First-principles data

When thermal ALD of CoSi on Co/Si-terminated CoSi(100) from Co(Me-amd)2, then SiH3N(CH3)2 (doses: 10 Pa for 2 s then 100 Pa for 10 s, with 5 s purges, Me-amd: N,N'-dimethylacetamidinate) is calculated with a mean-field microkinetic model on r²SCAN+rVV10//rev-vdW-DF2 (worse than guessing on published processes) (remark: this model missed its lab check; growth from the precursor alone may be false; the precursor already loosens a ligand as it lands; the model has no sink for the precursor's carbon, so any that stays limits growth; the precursor may be bound too weakly, as this method favours another spin; the slab's lower magnetic state isn't used; unlimited, CVD-like growth from an endless supply of gas, off the film's composition, with solid C favoured), the net Co growth per cycle (200 °C) is 12 atoms/nm², the net Si growth per cycle (200 °C) is 24 atoms/nm², the net Co growth per cycle (300 °C) is 310 atoms/nm², the net Si growth per cycle (300 °C) is 620 atoms/nm², the net Co growth per cycle (400 °C) is 5100 atoms/nm² and the net Si growth per cycle (400 °C) is 10000 atoms/nm².

When thermal ALD of CoSi2 on Si-terminated CoSi2(111) using Co(acac)3 followed by SiH3CH3 (doses: 10 Pa for 2 s then 100 Pa for 10 s, with 5 s purges, acac: acetylacetonate) is calculated with a mean-field microkinetic model on rev-vdW-DF2 (worse than guessing on published processes) (remark: this model missed its lab check; growth from the precursor alone may be false; the model has no sink for the precursor's carbon, so any that stays limits growth; no growth of CoSi2, with solid SiO2 favoured; that may be false, as this functional puts deposition too far uphill; not yet steady), the net Co growth per cycle (400 °C) is 0.012 atoms/nm² and the net Si growth per cycle (400 °C) is 0.024 atoms/nm².